Calculated properties

SrAuP (001) surface (space group P2_13), film 9.8 angstroms in thickness
functional: r2SCAN
surface energy: 0.78 J/m2

Ba3PbCu4Te8 (space group I4mm)
functional: OFR2
density of states within about 0.4 eV of the Fermi level: 0.288 states/eV per atom

NaTi15Al8N8 (space group P3m1)
functional: HISS
density of states within about 0.4 eV of the Fermi level: 0.291 states/eV per atom

BaMg5Ga2 (space group Immm)
functional: HSE06
density of states within about 0.2 eV of the Fermi level: 0.358 states/eV per atom

Sr3CaHf4O12 (space group Pm), Ta_Hf center (site 1 of 2), site fraction 1/8
functional: r2SCAN
computed widest gap near the Fermi level: 3.945 eV
computed gap between filled and empty levels: 0.152 eV

RhAsTe (001) surface (space group P2_13), film 15.4 angstroms in thickness
functional: vdW-DF-cx
ionization energy: 4.80 eV

Fe6ZnGe (space group P4/mmm)
functional: PBEsol
density of states within about 0.4 eV of the Fermi level: 0.665 states/eV per atom
spin polarisation near the Fermi level: -22.61 %
largest spin moment on one atom: 2.455 μB

Sc3Rh4Ga (space group R-3m), Si substituting for Ga, 1 in 4
functional: PBEsol
substitution energy: -0.04 eV

In4N3As (11-20) surface (space group P3m1), film 3.7 angstroms in thickness
functional: HSE06
computed smallest direct gap: 2.312 eV

K4AuCuAs2 (space group C2/m), neutral Cu_i center, 32-atom supercell, referenced to the pure elements
functional: LDA
remark: doubtful: it includes the strain energy of another functional's geometry
defect formation energy: 1.79 eV

Sr4NiPt11Ga16 (space group I4mm)
functional: r2SCAN
lattice constant a: 8.610 Å
lattice constant c: 16.31 Å

La2Ni3Si2 (110) surface (space group C2/m), film 10.4 angstroms in thickness
functional: r2SCAN
density of states within about 0.2 eV of the Fermi level: 0.694 states/eV per atom